Calculated properties

crystal; symmetry; case; theory; remark; calculated width of the largest electronic gap close to EF [eV]
Y3ScO6; R-3; vanadium dopant on a scandium site (site 1 of 2), 1 in every 4 substituted; vdW-DF; doubtful; 2.797